| Formula | Symmetry | Case | Method | Shortest Ru–Al bond length, q = +1 [Å] | Shortest Ru–Al bond length, q = 0 [Å] | Shortest Ru–Al bond length, q = -2 [Å] |
|---|---|---|---|---|---|---|
| AlSb | F-43m | interstitial Ru | hybrid DFT (HSE06) | 2.62 | 2.61 | 2.39 |